Q: What does vdW-DF2 give for SiCl₂ adsorbed on the bare (111) facet of Ir (molecular adsorption, coverage 0.98 nm⁻²) (remark: at best metastable, as a reacted form is lower in r2SCAN+rVV10)?
A: The shortest bond length between an Si atom of the adsorbate and an Ir atom of the surface is 2.39 angstrom.

Task: estimate the rev-vdW-DF2 result for SiFI2 adsorbed on Si-terminated IrSi(011) (axes b < a < c) (remark: some starts fell apart, so it may be short-lived).
Answer: closest Si(ads)–Ir(surf) contact 2.27 angstrom, closest I(ads)–Si(surf) contact 2.75 angstrom, d_F–Si of the adsorbed species 1.61 angstrom and maximum Si–I bond distance in the adsorbate 2.67 angstrom